According to r²SCAN+rVV10, the (10-12) trigonal Bi4MgTe7 surface in P-3m1, No. 164 has a surface energy per unit area of 0.47 J/m^2.

According to DFT (r2SCAN), tetragonal MnPd12Bi3 in P4/mmm, No. 123 has a crystal density of 12.22 g cm⁻³, an energy relative to competing phases of 4 meV/atom, a cohesive energy E_c of 3.98 eV/atom and a total density of states (TDOS) at E_F of 0.25 per eV per atom.

At the r²SCAN, harmonic level, orthorhombic Ba5Al6O14 in Cmc2_1, No. 36 shows a min ω_opt(Γ) (r2SCAN, < 0 if imaginary) of 12 cm^-1, a r2SCAN maximum zone-center phonon frequency without the nonanalytic correction of 868 cm^-1, a lowest r2SCAN vibrational frequency among modes that double the unit cell (negative for an imaginary mode) of 12 cm^-1, a most negative vibrational frequency with the r2SCAN meta-GGA (0 if all frequencies are real) of 0 cm^-1, a r²SCAN maximum phonon frequency ω_max of 883 cm^-1 and a centre of gravity of the r²SCAN vibrational density of states of 376 cm^-1.

At the DFT (r2SCAN) level, hexagonal molybdenum monophosphide in P-6m2, No. 187 shows a transport spin polarisation P_t (negative for minority spin) of 0.00 %, a lowest Drude plasma frequency in any crystal direction of 5.21 eV, a largest principal plasma frequency of 6.06 eV, an electron mean free path–resistivity product λρ_0 of 11.4 10⁻¹⁶ Ω m², a ρλ figure of merit along the optimum axis of 9.2 10⁻¹⁶ Ω m² and a worst-axis ρλ product of 12.9 10⁻¹⁶ Ω m².

According to r²SCANh, monoclinic calcium monoaluminate in P2_1/c, No. 14 (remark: without LO-TO splitting) has a highest Γ-point phonon frequency of 903 cm^-1.

According to r²SCAN+U, triclinic copper(II) metavanadate in P-1, No. 2 (gap: HSE06, wavelength: 589, thickness: 500) has a theoretical Kane energy parameter of the lowest vertical band-to-band transition of 0.10 eV.

According to r²SCAN's bands fitted to HSE06's (without spin-orbit coupling), chalcopyrite silver selenogallate (temperature: 600, bands: hse06, carriers: holes, doping: 19) has a HSE06 band gap of the band structure used of 1.39 eV.

At the DFT (r2SCAN) level, the (0001) rhombohedral barium zirconium borate surface in R-3c, No. 167 shows a surface energy per unit area of 0.72 J/m^2.

According to DFT (r2SCAN), monoclinic RbInO in C2/m, No. 12 has a magnetic moment per atom of 0.00 μ_B/atom.

At the DFT (r2SCAN) level, UNi4Cu in F-43m shows a V/N of 13.0 Å^3/atom.

At the Boltzmann equation in r²SCAN level, Mg4ZnSe5 in P21 (temperature: 300) shows an average lattice thermal conductivity at 300 K from the Boltzmann transport equation with r2SCAN of 12.37 W m⁻¹ K⁻¹, a minimum over directions of the lattice thermal conductivity κ_l at 300 K from r2SCAN Boltzmann transport of 11.57 W m⁻¹ K⁻¹, a κ_ph anisotropy ratio (max/min, 300 K, r2SCAN-BTE) of 1.15, an average phonon linewidth-to-frequency ratio at 300 K from the Boltzmann transport equation with r2SCAN of 0.85 % and a proportion of κ_L due to wave-like phonon tunnelling at 300 K (Boltzmann equation, r2SCAN) of 1.57 %.

At the HSEsol level, rhombohedral MgHgO2 in R-3m, No. 166 shows a theoretical band gap E_g of 3.14 eV.